DFT results

## H-containing amorphous SiBCN (8 at.% H, simulated as Si₂₈B₂₄N₅₄C₈H₁₀), reaction Si-C + H2 → Si-H + H-C of one molecule with one Si-C bond, pristine host without the molecule, one typical scissile bond (1.9 Å), target Si bearing 3 N and 1 C, leaving-group C attached to 2 B and 2 Si at 99°, 107° and 119° to the scissile bond
r²SCAN+rVV10 results
remark: the glass is a bond-switching model
Bader charge of the attacked Si: 3.00 e
Bader charge of the leaving C: -2.74 e

## low-density a-InGaZnO₄ model with ρ = 5.24 g·cm⁻³, H atom (of a hydroxyl; nearest O at 0.970 and 2.48 Å; its O has Zn at 1.97 Å (which has 4 O), Zn at 2.17 Å (4 O), In at 2.20 Å (5 O)) at interstitial H (charge +1; as a hydroxyl; nearest metals Zn at 2.4 Å, In at 2.6 Å, Zn at 2.6 Å, Zn at 2.8 Å and In at 2.9 Å)
HSE06 on r²SCAN geometries results
remark: such values missed their lab check, which had only other elements; a learned potential made the glass
quadrupole coupling C_Q of ²H: 0.290 MHz
field-gradient asymmetry η: 0.04

## Ta_Si in IrSi(011) (Si termination, depth 2.7 Å), lattice constants ordered b < a < c
r²SCAN+rVV10 on rescaled rev-vdW-DF2 geometries results
remark: the same calculation in rev-vdW-DF2 missed its lab check on pure metals; a whole plane shifted sideways, so it may depend on the slab's size
substitution energy (Ta taken from solid Ta, Si returned to solid Si): 0.58 eV

## the reaction NH2NH* → NHNH* + H* on Mo(110)
harmonic transition-state theory on rev-vdW-DF2 results
remark: this method missed its lab check on barriers
log10 of the forward rate constant in s⁻¹ (200 °C): 5.1
log10 of the forward rate constant in s⁻¹ (300 °C): 6.6
log10 of the forward rate constant in s⁻¹ (400 °C): 7.6
log10 of the backward rate constant in s⁻¹ (300 °C, per site at unit coverages): -2.0

## a-InGaO (In:Ga = 1:1), Ga atom (neighbours O at 1.82, 1.83 and 1.90 Å; H at 1.62 Å; nearest metal Ga at 3.15 Å; 1.62 Å from the defect) at an O vacancy holding one H (charge +1; as H on metal; the missing O was bonded to 1 In and 2 Ga; nearest metals Ga at 1.7 Å, In at 2.2 Å, Ga at 2.8 Å, In at 3.4 Å and Ga at 3.6 Å)
HSE06 on r²SCAN geometries results
remark: such values missed their lab check; a learned potential made the glass; includes a lasting rearrangement of the glass
quadrupole coupling C_Q of ⁷¹Ga: 17.6 MHz
field-gradient asymmetry η: 0.69

## free pair of neutral tantalum and rhenium atoms, stationary Re atom bombarded by Ta at the stated lab energy, classical treatment, repulsive wall only, lowest state found
scalar-relativistic r²SCAN results
remark: not checked against measurements
nuclear stopping cross section (at 197 eV): 485 eV Å²
nuclear stopping cross section (at 592 eV): 1010 eV Å²
nuclear stopping cross section (at 1972 eV): 2080 eV Å²
nuclear stopping cross section (at 5915 eV): 3730 eV Å²

## gas-phase reaction CF3C(O)CCOH → OHCCCO + CF3
a collision-limit estimate on ωB97M-V//PBE0-D3(BJ) with Lindemann falloff results
remark: not checked against measurements
log10 of an upper bound on the rate constant in s⁻¹ (300 °C, in 100 Pa of N2): -8.8

## free pair of neutral iron and antimony atoms, lowest electronic state found, positive when Sb carries the partial positive charge
scalar-relativistic r²SCAN results
dipole moment (0.3 Å apart): 1.98 D
dipole moment (0.35 Å apart): 0.78 D
dipole moment (0.4 Å apart): 1.58 D
dipole moment (0.45 Å apart): 2.25 D
dipole moment (0.5 Å apart): -1.27 D
dipole moment (0.6 Å apart): -1.85 D

## gas-phase dissociation SiMeF3 → SiF3 + CH3
r²SCAN-D4//ωB97X-D3(BJ) results
remark: not checked against measurements
bond dissociation energy at 0 K: 4.05 eV

## diamond cubic Si (Fd-3m), Mn on Si's site, charge 0, spin 3/2, about C3v symmetry, nucleus: Si with 4 Si at 2.36 to 2.37 Å, 5.94 Å from the atom with the most spin, mean of 6 alike
r²SCAN on HSE06 geometries results
remark: may be spin-contaminated
net spin on the atom (in its Voronoi cell): -0.020 electrons

## bixbyite indium sesquioxide (Ia-3), N–vacancy complex (N(O)–V(In)), charge +4, C1 symmetry, local vibrational mode: the 3rd highest of 6 found about its light atoms, mainly a stretch of O-N
PBEsol at r²SCAN's lattice results
remark: its lab check passed, but had no case like this; further local modes may be missing
harmonic wavenumber: 1025 cm-1

## gaseous SbH2(NH2), name: amidodihydridoantimony
binary-encounter-Bethe (BEB) theory on Hartree-Fock orbitals with an ωB97M-V threshold results
remark: not checked against measurements
total electron-impact ionization cross section at 10 eV: 0.0983 Å²
total electron-impact ionization cross section at 12 eV: 0.688 Å²
total electron-impact ionization cross section at 15 eV: 1.85 Å²
total electron-impact ionization cross section at 20 eV: 3.71 Å²
total electron-impact ionization cross section at 30 eV: 6.15 Å²
total electron-impact ionization cross section at 50 eV: 7.75 Å²